Simulation summary

- monoclinic PtHfTeSe6 in Pm: r2SCAN+rVV10 magnetic moment per atom 0.0 μB per atom
- monoclinic KTi2F7 in P2/m: r2SCAN+U magnetic moment per atom 0.0 μB per atom
- tetragonal Hf6Ge in I4/mcm: r2SCAN magnetic moment per atom 0.0 μB per atom
- monoclinic Zr2Zn2Sn in C2/m: r2SCAN magnetic moment per atom 0.0 μB per atom
- tetragonal ordered LiHg0.5Zn0.5I2 in I-42m: r2SCAN magnetic moment per atom 0.0 μB per atom
- Cr2GaN MAX phase: PBEsol magnetic moment per atom 0.0 μB per atom
- rhombohedral LiNi3Fe3O8 in R-3m: r2SCAN magnetic moment per atom 0.2 μB per atom
- cubic Ti3PbN in Pm-3m: r2SCAN magnetic moment per atom 0.6 μB per atom
- cubic MgSb2S4 in Fd-3m: r2SCAN magnetic moment per atom 0.0 μB per atom
- trigonal ordered In0.5Al0.5Te0.5S0.5 in P3m1: optB86b-vdW magnetic moment per atom 0.0 μB per atom
- cubic Ta2Os3IrAl2 in Pn-3m: r2SCAN magnetic moment per atom 0.1 μB per atom
- Ni2ZnAs2 in R3m: r2SCAN+rVV10 magnetic moment per atom 0.0 μB per atom
- monoclinic Mn3Co2Ge5 in P2/m: r2SCAN (remark: the magnetic order is undecided) magnetic moment per atom 0.2 μB per atom
- trigonal YMgAsS in P3m1: r2SCAN+rVV10 magnetic moment per atom 0.0 μB per atom
- hexagonal Ba2PdMoTe4 in P63/m: r2SCAN (remark: the magnetic order is undecided) magnetic moment per atom 0.0 μB per atom
- trigonal InTaF8 in P321: r2SCAN+rVV10 magnetic moment per atom 0.0 μB per atom